crystal	symmetry	method	remark	energy relative to the composition-weighted average of Pd₃Sn and Ag₃Sn in their Pm-3m forms [meV atom⁻¹]
intermetallic Ag₅PdSn₂	I4/mmm	optB88-vdW	doubtful: it includes the strain energy of another functional's geometry	5.672